With r2SCAN+rVV10, we obtain for HCl adsorbed on OH-terminated Si(111), with one OH on each top Si atom (intact molecule, surface coverage 0.87 nm^-2) (remark: partly dissociated, with a bond stretched by over 18%; an idealized termination) an E_def,surf of 0.38 eV, an adsorbate contribution to the deformation energy of 0.68 eV, an interaction energy of the deformed adsorbate and surface of -1.62 eV, a nonlocal dispersion contribution to the adsorption energy of -0.13 eV, a change in zero-point energy upon adsorption of 0.03 eV and a highest adsorbate harmonic frequency of 1214 1/cm. Calculations on Ru(C5H7O2)3 on hydroxylated α-Al2O3(0001) with 15.3 bridging OH per nm² (intact molecule, surface coverage 0.73 nm^-2) with r2SCAN+rVV10 yield an E_def,surf of 0.10 eV, an adsorbate contribution to the deformation energy of 0.44 eV, an interaction energy of the deformed adsorbate and surface of -1.55 eV and a nonlocal dispersion contribution to the adsorption energy of -0.85 eV. Calculations on AlCl3(ads) on bare monoclinic-phase HfO2(001) (intact molecule, surface coverage 0.95 nm^-2) with r2SCAN+rVV10 (remark: the surface is metastable, as it has a lower form; at best metastable, as a reacted form is lower in r2SCAN+rVV10) yield an E_def,surf of 2.05 eV, an adsorbate contribution to the deformation energy of 2.52 eV, an interaction energy of the deformed adsorbate and surface of -8.22 eV, a nonlocal dispersion contribution to the adsorption energy of -0.50 eV, a change in zero-point energy upon adsorption of 0.06 eV and a highest adsorbate harmonic frequency of 653 1/cm. With r2SCAN+rVV10, we obtain for Hf(OEt)4 adsorbed on amorphous SiO2 with 4.1 F per nm² (intact molecule, surface coverage 0.69 nm^-2) (remark: one small patch, and a learned potential made the glass; the surface is metastable, as it has a lower form) an E_def,surf of 2.38 eV, an adsorbate contribution to the deformation energy of 0.97 eV, an interaction energy of the deformed adsorbate and surface of -4.81 eV and a nonlocal dispersion contribution to the adsorption energy of -0.87 eV. Calculations on CH3F/Ir(111), clean surface (intact molecule, surface coverage 0.98 nm^-2) with r2SCAN+rVV10 yield an E_def,surf of 0.00 eV, an adsorbate contribution to the deformation energy of 0.00 eV, an interaction energy of the deformed adsorbate and surface of -0.34 eV, a nonlocal dispersion contribution to the adsorption energy of -0.20 eV, a change in zero-point energy upon adsorption of 0.02 eV and a highest adsorbate harmonic frequency of 3135 1/cm. With r2SCAN+rVV10, we obtain for Hf(OEt)4 adsorbed on amorphous Si3N4 with 4.3 NH2 and 4.3 NH per nm² (intact molecule, surface coverage 0.43 nm^-2) (remark: one small patch, and a learned potential made the glass; the surface is metastable, as it has a lower form) an E_def,surf of 1.57 eV, an adsorbate contribution to the deformation energy of 2.22 eV, an interaction energy of the deformed adsorbate and surface of -6.02 eV and a nonlocal dispersion contribution to the adsorption energy of -0.87 eV.